Simulation summary

Calculations on Pd₉AgBi₂ [#123] (pressurized to 4 GPa) with DFT-r2SCAN yield a mean density of states in a window of roughly ±0.4 eV centred on EF of 0.586 states/eV per atom.

Calculations on WMoO₅ [#51] with DFT-HSE06 yield a mean density of states in a window of roughly ±0.4 eV centred on EF of 0.345 states/eV per atom.

Calculations on AgAu7CuSn2 [Cm] (-2.25% uniaxial strain along [100], other dimensions held) with HSEsol yield a mean density of states in a window of roughly ±0.4 eV centred on EF of 0.264 states/eV per atom.

Calculations on Sc3Te4 [I-43d] (on the lattice of Np3Te4) with DFT-HSE06 yield a mean density of states in a window of roughly ±0.4 eV centred on EF of 0.711 states/eV per atom.

Calculations on Fe₅Co₆Ga [#65] (under +2.25% shear between [001] and [010]) with DFT-PBEsol yield a mean density of states in a window of roughly ±0.4 eV centred on EF of 0.768 states/eV per atom, a DOS spin polarization near EF of -57.39 %, a largest local spin magnetic moment μ_spin of 2.776 μ_B, an elastic strain energy of 2.664 meV atom⁻¹ and a τ of 3.405 GPa.

Calculations on NbCu2CoAl2 [Pmma] (+2% uniaxial strain along [010], other dimensions held) with r2SCAN+rVV10 yield a mean density of states in a window of roughly ±0.4 eV centred on EF of 0.550 states/eV per atom, an elastic strain energy of 3.495 meV atom⁻¹ and a σ (uniaxial, tension positive) of 3.899 GPa.

With DFT-HSE06, we obtain for RuPtAl₂ [#42] a mean density of states in a window of roughly ±0.4 eV centred on EF of 0.161 states/eV per atom.

Calculations on TiCrNi₆ [#25] with DFT-r2SCAN yield a mean density of states in a window of roughly ±0.4 eV centred on EF of 1.004 states/eV per atom and a largest local spin magnetic moment μ_spin of 2.482 μ_B.

Calculations on Ag5Te2Se [C2/c] with DFT-r2SCAN (remark: doubtful: the average over energy may be far from the value at the Fermi level itself, and can even change the other way) yield a mean density of states in a window of roughly ±0.4 eV centred on EF of 0.367 states/eV per atom.

With AM05, we obtain for MgZrRuRh [#111] a mean density of states in a window of roughly ±0.4 eV centred on EF of 0.541 states/eV per atom.

With optB88-vdW, we obtain for Ca₂In [#62] (+2% equibiaxial strain in (001), other strain components zero) a mean density of states in a window of roughly ±0.4 eV centred on EF of 0.826 states/eV per atom, an elastic strain energy of 5.312 meV atom⁻¹ and an avg. in-plane stress (+ = tension) of 1.278 GPa.

With DFT-PBEsol, we obtain for NiIrPt₄Al₈ [#10] a mean density of states in a window of roughly ±0.4 eV centred on EF of 0.254 states/eV per atom, a shear modulus (VRH average) of 78.50 GPa, an aggregate Young's modulus Y (VRH) of 204.6 GPa, a Poisson's ratio (Voigt–Reuss–Hill average) of 0.303, a polycrystalline P-wave velocity of 5.289 km/s and a shear sound speed (polycrystalline) of 2.811 km/s.

With optPBE-vdW, we obtain for Ti₂NbNi₃Cu₃Al₃ [#44] (pressurized to 5 GPa) a mean density of states in a window of roughly ±0.4 eV centred on EF of 0.377 states/eV per atom.

Calculations on MoW₅Ir₄Ni₂ [#8] (+2.4% equibiaxial strain in (001)) with DFT-PBEsol yield a mean density of states in a window of roughly ±0.4 eV centred on EF of 0.776 states/eV per atom and an avg. in-plane stress (+ = tension) of 9.930 GPa.

With vdW-DF2, we obtain for ScHf₂Fe₉ [#166] (uniaxially strained by -1.5% along [0001]) a mean density of states in a window of roughly ±0.4 eV centred on EF of 1.161 states/eV per atom, a DOS spin polarization near EF of -12.37 % and a largest local spin magnetic moment μ_spin of 1.627 μ_B.

Calculations on NbZr₃Se₆Te₂ [#156] with r2SCAN+rVV10 yield a mean density of states in a window of roughly ±0.4 eV centred on EF of 0.442 states/eV per atom.

Calculations on Co3NiSe4S4 [C2/m] with rVV10 yield a mean density of states in a window of roughly ±0.4 eV centred on EF of 0.686 states/eV per atom.

With TM, we obtain for TaMnIrRh [#119] a mean density of states in a window of roughly ±0.4 eV centred on EF of 0.799 states/eV per atom and a largest local spin magnetic moment μ_spin of 2.867 μ_B.

With DFT-PBEsol, we obtain for CoPt₄Ge₃ [#139] a mean density of states in a window of roughly ±0.4 eV centred on EF of 0.662 states/eV per atom, a largest normal-mode wavenumber at the simulation cell's Brillouin-zone center of 203.1 cm^-1 and a largest local spin magnetic moment μ_spin of 1.498 μ_B.

With DFT-r2SCAN, we obtain for ScMo₂AlIn₃ [#8] a mean density of states in a window of roughly ±0.4 eV centred on EF of 0.525 states/eV per atom and a ΔE relative to the Fmm2 configuration of 1.536 meV atom⁻¹.

Calculations on SrFeN₂ [#64] (+2.25% equibiaxial strain in (100)) with DFT-r2SCAN yield a mean density of states in a window of roughly ±0.4 eV centred on EF of 0.597 states/eV per atom, an elastic strain energy of 8.632 meV atom⁻¹ and an avg. in-plane stress (+ = tension) of 4.385 GPa.

With OFR2, we obtain for Ti₅Co₆Ni [#71] (under +1.5% shear between [010] and [100]) a mean density of states in a window of roughly ±0.4 eV centred on EF of 0.786 states/eV per atom.

Calculations on Pt₁₀SnPb [#47] with BEEF-vdW yield a mean density of states in a window of roughly ±0.4 eV centred on EF of 0.896 states/eV per atom.

Calculations on MoTlOF₂ [#123] (Pmmm configuration) with BLYP yield a mean density of states in a window of roughly ±0.4 eV centred on EF of 0.560 states/eV per atom.

Calculations on Sr₂Au₁₀AlGa [#115] with DFT-r2SCAN yield a mean density of states in a window of roughly ±0.4 eV centred on EF of 0.314 states/eV per atom.

With DFT-r2SCAN, we obtain for Ba₂CoB₂O₆ [#166] (+1.2% equibiaxial strain in (0001)) (remark: doubtful: the average over energy may be far from the value at the Fermi level itself, and can even change the other way) a mean density of states in a window of roughly ±0.4 eV centred on EF of 0.251 states/eV per atom.

Calculations on In4NP2Sb [P3m1] (P3m1 order with 20% unlike pairs) with DFT-r2SCAN yield a mean density of states in a window of roughly ±0.4 eV centred on EF of 0.115 states/eV per atom and an energy measured from that of the P3m1 ordering with an unlike-pair fraction of 40% of -0.313 meV atom⁻¹.

With DFT-HSE06, we obtain for Ag₃AuSb₄Te₄ [#1] (P1 configuration) a mean density of states in a window of roughly ±0.4 eV centred on EF of 0.231 states/eV per atom.

Calculations on MgMoN₂ [#156] (ordering with P3m1 symmetry, 25% of pairs unlike) with rSCAN yield a mean density of states in a window of roughly ±0.4 eV centred on EF of 0.283 states/eV per atom.

With mBEEF, we obtain for Ta₃Co₄Ge₂Si₂ [#71] a mean density of states in a window of roughly ±0.4 eV centred on EF of 0.487 states/eV per atom.

Calculations on InCr₄NiSe₈ [#216] with DFT-PBEsol (remark: doubtful) yield a mean density of states in a window of roughly ±0.4 eV centred on EF of 0.411 states/eV per atom, a DOS spin polarization near EF of 67.53 %, a shear modulus (VRH average) of 20.02 GPa, an aggregate Young's modulus Y (VRH) of 55.36 GPa, a C11 of 109.1 GPa and a C12 of 63.30 GPa.

With DFT-PBEsol, we obtain for Mn₄Ru₈SbAs₃ [#221] (uniaxially strained by -0.75% along [001]) a mean density of states in a window of roughly ±0.4 eV centred on EF of 0.609 states/eV per atom, a DOS spin polarization near EF of 75.10 %, a largest local spin magnetic moment μ_spin of 3.397 μ_B, an elastic strain energy of 0.557 meV atom⁻¹ and a σ (uniaxial, tension positive) of -1.704 GPa.